Simulation summary

formula & symmetry & functional & reciprocal of the direction-averaged inverse hole effective mass [m0] \\
\hline
HfTiSnS6 & Cm & r²SCAN+rVV10 & 0.889 \\